First-principles data

1. RP Sr5Sn4O13, mechanically clamped, single domain, 0 K, stress-free Cmc2_1 with a ≤ b along the ideal RP cell: DFT (LDA) (remark: not checked against measurements) static permittivity along a 16.2, static permittivity along b 16.2, static permittivity along c 14.2
2. inner-sphere complexation of [RuI(H2O)5]²⁺ with I⁻ in water to give [RuI2(H2O)4]⁺ and H2O: ωB97M-V/SMD//B3LYP-D4 with no outer waters (remark: this method missed its lab check; the method's mean absolute error on like measurements is 9.3 log units) log10 of the binding constant at 25 °C 8.0, standard Gibbs energy of reaction at 25 °C -45.8 kJ/mol
3. O* on Ru(10-10), O coverage 4.3 atoms/nm² (3 per cell), most weakly bound adatom at its most stable site, the rest staying adsorbed: rev-vdW-DF2 height of O above the clean surface's top atoms 1.08 Å, distance from O to the nearest Ru 1.99 Å, distance from O to the nearest other O of the layer 2.94 Å, Bader charge of O -0.79 e
4. cubic La2O3 (space group Ia-3), Pb substitutional on La, 8a site, CN = 6 (O), d_avg = 2.45 Å: DD-RSH-CAM (remark: spin-orbit coupling matters here, and is left out; r2SCAN misplaces the host's 4f levels; the host's gap may be too wide; this method missed its lab check) transition level above valence band (+1/-1) 3.00 eV, transition level below conduction band (+1/-1) 3.21 eV